{"formula": "B2 iron rhodium", "sg": "Pm-3m", "case": "(110)-oriented surface, FeRh-terminated, with FeRh beneath", "xc": "DFT-r2SCAN", "tensile surface stress averaged over directions [N/m]": 2.8}
{"formula": "Cu2HgGeSe2S2", "sg": "C2", "case": "(001) surface, ending in half a plane of Hg over Se", "xc": "DFT-r2SCAN", "outer atoms move out from slab middle (Hg) [Å]": -1.01}
{"formula": "tin disulfide (SnS2)", "sg": "Fd-3m, no. 227", "case": "tin-site neodymium, at the chemical potential limit most favorable to the defect", "xc": "r2SCAN with HSE06 band edges", "remark": "further charges may be stable", "formation energy with Fermi level in mid gap [eV]": 1.82}
{"formula": "Ba3Ge2B6O16", "sg": "P-1", "case": "(001)-oriented surface, O-terminated, with Ge, O, O and O beneath", "xc": "DFT-r2SCAN", "surface energy [J/m²]": 1.35}
{"formula": "Mg2Al2Se5", "sg": "P-3m1", "case": "interstitial Al, in the growth that favours it most", "xc": "r2SCAN+rVV10 with HSE06 band edges", "remark": "further charges may be stable", "formation energy with Fermi level at valence band top (charge +3) [eV]": -2.04, "formation energy with Fermi level at valence band top (charge +2) [eV]": -0.78, "formation energy with Fermi level at valence band top (charge +1) [eV]": 0.02}
{"formula": "Ga2SiS", "sg": "I-42d", "case": "Mg substituting for Ga (Mg_Ga), in the growth that favours it most", "xc": "r2SCAN with HSE06 band edges", "formation energy with Fermi level in mid gap [eV]": 1.82}
{"formula": "As2SeS2", "sg": "P2_1/c", "xc": "r2SCAN+rVV10", "exfoliation energy [meV/Å²]": 18.8, "exfoliation energy [meV/atom]": 106, "layer ionisation energy [eV]": 5.87, "layer electron affinity [eV]": 3.53}
{"formula": "Mg3GeN", "sg": "Pm-3m", "case": "(100) surface, ending in MgGe over Mg2N", "xc": "DFT-r2SCAN", "work function [eV]": 4.31}
{"formula": "germanium dioxide", "sg": "P3_121", "case": "O-vacancy-assisted migration of O-site F, α-quartz, +1 charge state", "xc": "DFT-r2SCAN", "migration barrier (in all three dimensions) [eV]": 3.37, "top of the highest hop in which the guest moves [eV]": 2.40}
{"formula": "La6P5F", "sg": "C2/m", "case": "(131)-oriented surface, La6P5F-terminated, with La6P5F beneath", "xc": "r2SCAN+rVV10", "work function [eV]": 2.81}
{"formula": "Nb7Ru6B8", "sg": "P6/m", "case": "(10-10)-oriented surface, Ru-terminated, with NbRu beneath", "xc": "DFT-r2SCAN", "tensile surface stress averaged over directions [N/m]": 3.7}
{"formula": "Mg2Ge2As3P", "sg": "C2", "case": "(100)-oriented surface, terminated by half a layer of As, with MgGe beneath", "xc": "DFT-r2SCAN", "surface energy [J/m²]": 0.82}
{"formula": "K4Na2Si6O15", "sg": "C2/c", "case": "missing O atom (v_O), site 8f at 0.14 0.11 0.62, in the growth that favours it most", "xc": "r2SCAN with HSE06 band edges", "remark": "further charges may be stable", "formation energy with Fermi level in mid gap [eV]": 0.56}
{"formula": "FeB-type MnB", "sg": "Pnma", "case": "(100) surface, ending in Mn over B", "xc": "DFT-r2SCAN", "outer atoms move out from slab middle (Mn) [Å]": -0.05}
{"formula": "Ca3Cu2Zn2As4", "sg": "P-3m1", "case": "V on Zn's site", "xc": "r2SCAN with HSE06 band edges", "unpaired electrons (charge 0)": 3, "unpaired electrons (charge -1)": 4}
{"formula": "cubic scandium oxide", "sg": "Ia-3", "case": "defect pair of F substituting for O and Mg substituting for Sc (F_O–Mg_Sc)", "xc": "DFT-HSE06", "net spin moment (charge +1) [μB]": 1, "net spin moment (charge 0) [μB]": 0}
{"formula": "Ti3Sn7O20", "sg": "Cmmm", "case": "Al substituting for Sn (Al_Sn), site 2c at 0.5 0 0.5", "xc": "r2SCAN with HSE06 band edges", "remark": "further charges may be stable", "zero phonon line (electron capture at charge 0) [eV]": 3.13, "relaxation energy (electron capture at charge 0) [eV]": 1.17, "mean phonon energy (electron capture at charge 0) [meV]": 58, "lower bound on the Huang Rhys factor (electron capture at charge 0)": 20.2, "classical barrier to nonradiative capture (electron capture at charge 0) [eV]": 0.82, "emission peak if radiative (electron capture at charge 0) [eV]": 1.96}
{"formula": "La2GeI2", "sg": "P-3m1", "xc": "r2SCAN+rVV10", "layer ionisation energy [eV]": 5.07, "layer electron affinity [eV]": 4.45, "layer thickness between outermost nuclei [Å]": 7.49, "layer strain when freed [%]": 0.0, "layer spacing in the crystal [Å]": 10.88, "shortest contact between layers [Å]": 4.27}
{"formula": "ZrTiS4", "sg": "C2/m", "case": "missing Ti atom (v_Ti)", "xc": "r2SCAN+rVV10 with HSE06 band edges", "remark": "further charges may be stable", "transition level above valence band (+2/0) [eV]": 0.41, "transition level below conduction band (+2/0) [eV]": 0.71, "transition level above valence band (0/-2) [eV]": 0.68, "transition level below conduction band (0/-2) [eV]": 0.44, "transition level above valence band (-2/-4) [eV]": 0.78, "transition level below conduction band (-2/-4) [eV]": 0.34}
{"formula": "α-BaAl2Ge2", "case": "(001)-oriented surface, Ba-terminated, with Ge beneath", "xc": "DFT-r2SCAN", "surface energy [J/m²]": 0.77}
{"formula": "borcarite Ca4Mg[B4O6(OH)6](CO3)2", "case": "(100)-oriented surface, H-terminated, with 2 O beneath, from the bulk band edges", "xc": "DFT-HSE06", "ionization potential [eV]": 6.96}
{"formula": "silver(III) oxide", "sg": "Fdd2", "xc": "DFT-r2SCAN", "nearest neighbours (Ag–O) [Å]": 1.96}
{"formula": "Ni3Al7", "sg": "Im-3m", "case": "(110)-oriented surface, terminated by half a layer of Al, with Ni beneath", "xc": "DFT-r2SCAN", "tensile surface stress averaged over directions [N/m]": -0.1}
{"formula": "In3GaO6", "sg": "R-3", "case": "(10-11) surface, ending in half a plane of Ga over O, from the bulk band edges", "xc": "DFT-r2SCAN", "electron affinity [eV]": 5.02}